crystal  space group  system  method  remark  result
Nd2CoMnO6  P21/m  -  r2SCAN+U  4f moments left out  magnetic moment 0.60 μ_B/atom
Li2TcCl6  Cmmm  -  r2SCAN+rVV10  -  mass per unit volume 2.80 g/cm³; ΔE vs. competing phases 225 meV atom⁻¹; cohesive energy per atom 3.27 eV/atom; Fermi-level density of states 0.29 per eV per atom
As₂CsMnPd₃  Pnma, #62  -  r2SCAN+rVV10  -  mass per unit volume 7.23 g/cm³; ΔE vs. competing phases 74 meV atom⁻¹; cohesive energy per atom 3.86 eV/atom; Fermi-level density of states 0.41 per eV per atom
BaBeF4  Pnma  -  GW (G0W0@r2SCAN)  -  calculated Eg 12.40 eV
CoGa₂Ti₆  P6̄2m, #189  -  PBE  -  V/N 16.0 Å3/atom
NiSi₆Ti₂  C222, #21  spin-unpolarized  PBE  -  V/N 13.6 Å3/atom
VMo3O6  Pc  -  r2SCAN+U  -  largest atomic magnetic moment 1.69 μ_B; saturation magnetization 0.10 T; ferromagnetic stabilization energy relative to the lowest competing magnetic order -155 meV per magnetic atom
CoKO₂  I4̄2d, #122  -  r2SCAN+rVV10  -  maximum altermagnetic spin splitting 0.04 eV; energy of the lowest non-altermagnetic order relative to the lowest altermagnetic order 150.7 meV per magnetic atom
Na₂Mg(SO₃)₂·2H₂O  P1̄, #2  -  r2SCAN+rVV10  -  mass per unit volume 2.35 g/cm³; ΔE vs. competing phases 55 meV atom⁻¹; cohesive energy per atom 4.15 eV/atom
Be₂C₃U₄  R3̄m, #166  -  r2SCAN  -  mass per unit volume 14.16 g/cm³; cohesive energy per atom 6.01 eV/atom; Fermi-level density of states 1.056 per eV per atom
Cs₂F₆MnTl  Fm3̄m, #225  -  PBE  -  V/N 20.6 Å3/atom
AsSmTe  Pnma, #62  -  r2SCAN+rVV10  -  mass per unit volume 7.48 g/cm³; ΔE vs. competing phases -80 meV atom⁻¹